compound  space group  case  functional  remark  result
α-HfMo2O8  -  V_O defect, on the 12i (0.16, 0.5, 0.13) site  DD-RSH-CAM  further charges may be stable  (+/2+) level relative to the valence band maximum 4.51 eV; (+/2+) level's depth below the conduction band minimum 1.73 eV; (0/+) level relative to the valence band maximum 5.71 eV; (0/+) level's depth below the conduction band minimum 0.53 eV
monoclinic Cu2ZnGeTe3S  Cm  H_i defect  r2SCAN+rVV10 with HSE06 band edges  -  (0/+) level relative to the valence band maximum 0.47 eV; (0/+) level's depth below the conduction band minimum 0.02 eV
monoclinic Hg2As3Br  C2/c  O_Br defect  HSE06  -  (−/+) level relative to the valence band maximum 1.25 eV; (−/+) level's depth below the conduction band minimum 0.21 eV
α-Al2O3  R-3c  Sb on Al's site  HSE06  -  (0/2+) level relative to the valence band maximum 4.20 eV; (0/2+) level's depth below the conduction band minimum 3.89 eV; (−/0) level relative to the valence band maximum 6.84 eV; (−/0) level's depth below the conduction band minimum 1.26 eV; (2−/−) level relative to the valence band maximum 6.98 eV; (2−/−) level's depth below the conduction band minimum 1.12 eV